Simulation summary

Ba3NTe(110) surface in No. 63 by PBEsol -> surface energy σ 0.3 J/m²